First-principles data

Ba2AsNbO6 (P4/mmm) was studied in DFT-PBEsol (remark: doubtful), where its average DOS within approximately ±0.2 eV of the Fermi level equals 0.070 states/eV per atom.
hexagonal MnMoCN (P6̄m2, #187) (+1.12% shear strain between [0001] and [1-100]) was studied in DFT-PBE, where its net spin moment equals 0.58 μB per atom.
Within MACE-MPA-0 (machine-learned potential), GaScN2 (P3m1) is found to have a lowest optical-branch frequency at the BZ center (negative for an imaginary mode) of 119.6 cm⁻¹.
Within EAM (force field), cubic MoCo₂Al intermetallic (Fm3̄m, #225) is found to have a compression modulus of 137 GPa.
Within HSE06@PBE, Na2TaNbO6 (R3) is found to have a calculated electronic band gap of 4.51 eV.
Within PET-OMat-S (machine-learned potential), Cu4CoPtNi2 (P4mm) (remark: without LO-TO splitting) is found to have a highest phonon wavenumber at q = 0 (without LO–TO splitting) of 262 cm⁻¹.
tetragonal Fe₂Pd intermetallic (I4/mmm, #139) was studied in DFT-PBE, where its average DOS within approximately ±0.2 eV of the Fermi level equals 0.802 states/eV per atom, its average band velocity magnitude at EF equals 3.513 10⁵ m/s, its spin polarisation of the electronic states near the Fermi level equals -59.39 % and its maximum site-projected spin moment equals 2.719 μB.
Within MACE-MPA-0 (machine-learned potential), MnFePt2 (I-4m2) (-1.5% uniaxial strain along [001]) is found to have a V/N of 14.3 Å^3/atom.
Within DFT (LDA), tetragonal Pb₃SnSTe₃ (P4/mmm, #123) (+1% biaxial strain in the (001) plane) is found to have an elastic strain energy of 2.733 meV atom⁻¹ and a direction-averaged in-plane stress σip (positive for tension) of 1.419 GPa.
Within PET-OMat-S (machine-learned potential), orthorhombic dicobalt germanide (Co₂Ge) (Pnma, #62) (-1.5% uniaxial strain along [100]) is found to have a V/N of 11.5 Å^3/atom.
Within WC, cubic zinc manganese selenide ZnMn₂Se₄ (Fd3̄m, #227) is found to have a net spin moment of 1.14 μB per atom.
Within rev-vdW-DF2, hexagonal molybdenum rhenium sulfide MoReS₄ (P6̄m2, #187) (at 6 GPa) is found to have an average DOS within approximately ±0.2 eV of the Fermi level of 0.452 states/eV per atom.
Within PET-OMAD-S (machine-learned potential), trigonal gallium aluminum nitride GaAl₂N₃ (P3m1, #156) is found to have a V/N of 10.8 Å^3/atom.
Within DFT-PBEsol, a sheet of HZO (HfZrO₄) is found to have an ionisation energy of 7.90 eV.
Within DFT-r2SCAN, rhombohedral CoAg intermetallic (R3̄m, #166) (spins ferromagnetic) is found to have an average DOS within approximately ±0.4 eV of the Fermi level of 0.602 states/eV per atom, a spin polarisation of the electronic states near the Fermi level of -58.80 % and a maximum site-projected spin moment of 1.982 μB.
Within PBE+D3(BJ), SbTaCl8 (Cmmm) (at 0.5 GPa) is found to have a me* of 0.57 mₑ.
rhombohedral Ta₃Al₂C₃Si₂ (R3m, #160) was studied in DFT (LDA), where its calculated electronic band gap equals 0.00 eV.
Within DFT-PBEsol, orthorhombic PbBiFeTiO₆ (Imm2, #44) (-1.5% biaxial strain in the (100) plane) is found to have a calculated electronic band gap of 0.48 eV.
Within GW (G0W0 from PBE), rhombohedral yttrium aluminum oxide YAl₃O₆ (R3, #146) is found to have a calculated electronic band gap of 7.49 eV.
Within rVV10, trigonal Ge₂As₂Te₅ (P3̄m1, #164) (+1.2% biaxial strain in the (0001) plane) is found to have a V/N of 29.4 Å^3/atom.
Within DFT-r2SCAN, orthorhombic magnesium cadmium zinc telluride Mg₂CdZn₂Te₅ (Imm2, #44) is found to have a harmonic average of the effective mass of holes over crystal directions of 0.381 mₑ.
monoclinic scandium indium gallium nitride Sc₃InGaN₅ (Cm, #8) was studied in DFT-PBEsol, where its ΔHf equals -1.21 eV atom⁻¹.
hexagonal Au₂PdSn intermetallic (P6̄m2, #187) was studied in DFT-PBEsol (remark: without LO-TO splitting), where its highest phonon wavenumber at q = 0 (without LO–TO splitting) equals 173 cm⁻¹.
orthorhombic HfTiW₂Mo₂ intermetallic (Imm2, #44) was studied in PET-MAD-S 1.6 (machine-learned potential), where its ΔHf equals -0.08 eV atom⁻¹.
Within DFT-PBEsol, orthorhombic Ru₃Co intermetallic (Pmm2, #25) is found to have a net spin moment of 0.08 μB per atom.
A sheet of GeSb2Te4 was studied in PW91 (remark: doubtful), where its ionisation energy equals 4.65 eV.
Within DFT-HSE06, a sheet of ScSb₃Te₆ (remark: doubtful) is found to have a CBM depth below vacuum of 4.23 eV.
Within DFT-PBEsol, hexagonal Cs₂Zn₃N₂Te (P6/mmm, #191) is found to have a me* of 0.23 mₑ.
Within DFT-PBEsol, tetragonal calcium zirconium ruthenium oxide Ca₂ZrRuO₆ (I4/m, #87) (at 1.5 GPa) is found to have a calculated electronic band gap of 0.00 eV.
FeHg13 (C2/m) was studied in DFT-PBEsol, where its average DOS within approximately ±0.4 eV of the Fermi level equals 0.423 states/eV per atom, its spin polarisation of the electronic states near the Fermi level equals -36.23 % and its maximum site-projected spin moment equals 2.662 μB.
Within DFT-PBE, orthorhombic platinum nickel germanide PtNiGe₂ (Pmc2₁, #26) is found to have a cell length a of 3.606 Å, a unit-cell parameter b of 6.067 Å, a unit cell dimension c of 5.583 Å, a density of 10.85 g/cm3, a mean nearest-neighbour distance of 2.424 Å and a shortest bond length from Ge to its first coordination sphere of 2.409 Å.
hexagonal indium niobium carbide InNbC₂ (P6₃mc, #186) was studied in RPBE, where its harmonic average of the effective mass of holes over crystal directions equals 0.708 mₑ.